Calculated properties

[DFT (r2SCAN)] CaCdCl2O2Pb (Cm): me* along b = 0.67 m_0, electron effective mass along [100] = 0.71 m_0, effective electron mass along c* = 12 m_0
[r²SCAN+rVV10] C14H13Cl2NO2S (P-1): electron effective mass m* along a direction tilted 10° from the reciprocal axis a* = 2.6 m_0, electron effective mass me* at 12° to [011] = 6.5 m_0, electron effective mass me* at 8° to [01−1] = 21 m_0